DFT results

HSE06 predicts that MgCN2 (R-3m) (+2.25% biaxial strain in the (0001) plane) has a lattice strain perpendicular to the (0001) planes of -0.670 %.